compound, functional, remark, E_f(V_Mo) [eV], SIA formation energy of Mo [eV]
Mo self-diffusion along the Σ11 (113)[1-10] symmetric tilt grain boundary in bcc Mo, RPBE, the same calculation in r2SCAN missed its lab check, 1.26, 1.11